Computed values

formula & case & method & remark & overall barrier height, largest energy difference between any state and a later, higher one, counting desorption [eV] \\
\hline
hydroxylated monoclinic HfO$_{2}$(-111) surface with terminal and bridging OH densities of 2.3 and 2.3 nm⁻², respectively & reaction O-H* + Ir(acac)3 → O-Ir(acac)2* + Hacac (first ligand exchange), 1.31 nm² cell & rev-vdW-DF2//r²SCAN+rVV10 & r2SCAN+rVV10 missed its lab check on barriers & 2.57 \\